DFT results

Q: What does DFT-LDA give for orthorhombic WZrTi₂N₄ (Pmm2, orthorhombic)?
A: The theoretical electronic band gap is 0.0 eV.

Q: What does DFT-LDA give for BeCdSn2Sb2As2 (Fmm2)?
A: The theoretical electronic band gap is 0.0 eV.

Task: estimate the HSE result for TiNbMoAl (P4mm) (+1.8% shear strain between [001] and [110]).
Answer: theoretical electronic band gap 0.0 eV

Task: estimate the HSE result for SrMgZnAl (F-43m) (at 1.5 GPa).
Answer: theoretical electronic band gap 0.0 eV

Task: estimate the HSE result for InAl4PSb4 (I-4).
Answer: theoretical electronic band gap 1.8 eV

Task: estimate the BEEF-vdW result for monoclinic ordered Sn₀.₅Si₀.₃₇₅Ge₀.₁₂₅ (Cm, monoclinic).
Answer: theoretical electronic band gap 0.0 eV

Task: estimate the HSE result for rhombohedral Ga₂In₂AlN₅ (R3̄m, rhombohedral).
Answer: theoretical electronic band gap 2.3 eV

Task: estimate the HISS result for tetragonal gallium niobate (I4̄, tetragonal).
Answer: theoretical electronic band gap 7.4 eV

Task: estimate the HSE result for rhombohedral BaHfBi₂ (R3̄m, rhombohedral).
Answer: theoretical electronic band gap 0.0 eV

Task: estimate the HSE result for orthorhombic TaV₅ (Cmmm, orthorhombic) (lattice parameters set to TaW₅ values).
Answer: theoretical electronic band gap 0.0 eV

Task: estimate the r²SCAN result for orthorhombic La₆Al₃Zn₂Cd (Cmmm, orthorhombic).
Answer: theoretical electronic band gap 0.0 eV

Q: What does PBEsol+DMFT give for MoAl (Pmma)?
A: The theoretical electronic band gap is 0.0 eV.